With r2SCAN, we obtain for Ta3Ni4Be3Si2 (C2/m) a net magnetic moment μ of 0.00 Bohr magnetons per atom.
Calculations on Cr₃GeN (Pmc2₁) with r2SCAN yield a net magnetic moment μ of 0.00 Bohr magnetons per atom.
Calculations on LaRu₂As₂ (I4/mmm) with BEEF-vdW yield a net magnetic moment μ of 0.00 Bohr magnetons per atom.
With r2SCAN+rVV10, we obtain for SrVF6 (R-3) (remark: the magnetic order is undecided) a net magnetic moment μ of 0.12 Bohr magnetons per atom.
Calculations on manganese(II) carbodiimide (R3̄m) with HSE06 yield a net magnetic moment μ of 0.00 Bohr magnetons per atom.
Calculations on Mg₄NiO₄(OH)₂ (P3̄m1) with r2SCAN+U+rVV10 (remark: the magnetic order is undecided) yield a net magnetic moment μ of 0.15 Bohr magnetons per atom.
Calculations on Cs₃Pb₂F₁₁ (I4/mmm) with PBEsol yield a net magnetic moment μ of 0.00 Bohr magnetons per atom.
With r2SCAN, we obtain for CaIrBe (Imma) a net magnetic moment μ of 0.00 Bohr magnetons per atom.
Calculations on Na₃AgS₂ (Ibam) with r2SCAN+rVV10 yield a net magnetic moment μ of 0.00 Bohr magnetons per atom.
With r2SCAN, we obtain for KHfReO₆ (P4/nmm) a net magnetic moment μ of 0.00 Bohr magnetons per atom.
With r2SCAN+rVV10, we obtain for Bi₃Te₃BrCl₂ (P6₃cm) a net magnetic moment μ of 0.00 Bohr magnetons per atom.
With PBE, we obtain for Ti₃V₂B₄C₃ (P3̄m1) a net magnetic moment μ of 0.00 Bohr magnetons per atom.